We ran DFT-HSE06 on AlTaO4 (space group C2/m) and found that its calculated smallest valence-to-conduction band separation at the same k-point is 6.12 eV.